Task: estimate the DFT (LDA) result for tetragonal AgCu5 (space group P4/mmm, No. 123).
Answer: DOS near EF (about ±0.4 eV) 0.302 states/eV per atom

Q: What does DFT (LDA) give for a neutral Ga vacancy (site 1 of 3) in Ga3Al3P4As2 (space group P3m1) (48-atom cell) (remark: doubtful: the moment doesn't fit the electron count, so bands are partly filled on this k-mesh)?
A: The net spin magnetization integrated over the cell is 0.822 μ_B and the largest single-site spin moment (m_max) is 0.186 μ_B.

Q: What does HSE03 give for hexagonal Zr6CuSb2 (space group P-62m, No. 189)?
A: The DOS near EF (about ±0.4 eV) is 0.651 states/eV per atom.

Q: What does PBEsol+DMFT give for orthorhombic ScCoRhSn (space group Pmmm, No. 47)?
A: The largest lasting magnetic moment of any d shell in the paramagnetic regime is 0.475 μ_B and the maximum equal-time d-shell moment is 1.446 μ_B.

Task: estimate the SevenNet-l3i5 (machine-learned potential) result for Ce2In (space group P63/mmc).
Answer: cell volume per atom 29 Å3/atom

Q: What does DFT-r2SCAN give for the monoclinic V4W5(001) surface (space group C2/m, No. 12) (6.5 Å thick layer)?
A: The work function Φ is 3.5 eV.

Task: estimate the PET-OMat-S (machine-learned potential) result for a neutral Ti vacancy in Ti2TaNbCo12 (space group P4/mmm) (32-atom cell, from the pure elements).
Answer: defect formation enthalpy ΔHf 4.0 eV

Q: What does HSE12 give for the hexagonal CsVI3(10-10) surface (space group P6_3/mmc, No. 194) (13.8 Å thick layer) (remark: not the ground state)?
A: The valence band maximum below the vacuum level is 5.6 eV.

Task: estimate the DFT (LDA) result for Ru substituting for Mg (site 1 of 2) in Mg2SiO4 (space group P-3m1) (1 in 8) (remark: doubtful: it includes the strain energy of another functional's geometry).
Answer: substitutional energy 6.8 eV

Q: What does DFT-PBEsol give for the (110) surface of WPd3Cu2 (space group P4/mmm) (5.9 Å film)?
A: The DOS near EF (about ±0.2 eV) is 0.603 states/eV per atom.

Task: estimate the DFT-r2SCAN result for a substitutional Pb impurity at the In site (Pb_In) in a sheet of InGaSeTe (sublattice concentration 1/9).
Answer: lattice parameter a 4.073 angstrom, height difference Δz between the highest and lowest atoms 5.262 angstrom, average bond length at the dopant site (4 nearest neighbors) 2.903 angstrom and relative change in area per atom 1.010 %

Q: What does DFT-PBEsol give for a neutral Zn vacancy defect (Vac_Zn) in trigonal Hf2CuZn6 (space group P-3m1, No. 164) (calculated in a cell of 27 atoms)?
A: The DOS near EF (about ±0.4 eV) is 0.632 states/eV per atom.

Q: What does PET-OMAD-S (machine-learned potential) give for the (110) surface of B2 ScIr (space group Pm-3m) (6.8 Å film)?
A: The surface energy σ is 2.0 J m-2.

Task: estimate the AM05 result for a neutral Au vacancy defect (Vac_Au) (site 4 of 7) in orthorhombic PdAu14In (space group Amm2, No. 38) (32-atom supercell, referenced to the pure elements) (remark: doubtful: it includes the strain energy of another functional's geometry).
Answer: defect formation enthalpy ΔHf 1.1 eV

Q: What does DFT-PBEsol give for Cl substituting for Br in a sheet of CaOBr (1 in 8)?
A: The substitutional energy is -0.4 eV.

Q: What does PBEsol+DMFT give for the (11-20) surface of NiCu3 (space group P-6m2) (3.7 Å film)?
A: The largest lasting magnetic moment of any d shell in the paramagnetic regime is 0.691 μ_B, the maximum equal-time d-shell moment is 1.024 μ_B and the mass enhancement m*/m is 4.117.

Q: What does DFT-r2SCAN give for a substitutional Cd impurity at the Pd site (Cd_Pd) (site 4 of 4) in triclinic Sc3Pd7 (space group P-1, No. 2) (sublattice concentration 1/21)?
A: The substitutional energy is 0.5 eV.

Task: estimate the GAM result for the tetragonal YCuAs2(100) surface (space group I4/mmm, No. 139) (9.6 Å thick layer) (remark: doubtful: it includes the strain energy of another functional's geometry).
Answer: surface energy σ 0.9 J m-2

Task: estimate the r2SCAN+D3(BJ)-ATM result for a neutral Se vacancy defect (Vac_Se) (site 3 of 3) in monoclinic Sc6BSe5 (space group C2/m, No. 12) (36-atom supercell, referenced to the pure elements).
Answer: defect formation enthalpy ΔHf 4.6 eV

Q: What does optB88-vdW give for a film, in (110) orientation, of Au4Si (≈8-Å-thick layer) (remark: doubtful)?
A: The DOS near EF (about ±0.2 eV) is 0.203 states/eV per atom.

Task: estimate the N12 result for a neutral Cu vacancy defect (Vac_Cu) in tetragonal La4Cu4O4SSe3 (space group P4mm, No. 99) (32-atom supercell, referenced to the pure elements) (remark: doubtful: it includes the strain energy of another functional's geometry).
Answer: defect formation enthalpy ΔHf 0.5 eV

Task: estimate the mBEEF result for the monoclinic LaPdCuSn2(100) surface (space group P2_1/m, No. 11) (9.1 Å thick layer).
Answer: work function Φ 4.2 eV

Task: estimate the MACE-MPA-0 (machine-learned potential) result for monoclinic Sr2Y2O5 (space group C2/m, No. 12).
Answer: incompressibility 105 GPa

Q: What does DFT-HSE06 give for the orthorhombic HgZnSeTe(100) surface (space group Pmn2_1, No. 31) (8.5 Å thick layer) (remark: doubtful: this k-mesh is coarse for a metal)?
A: The E_vac − E_CBM is 3.9 eV.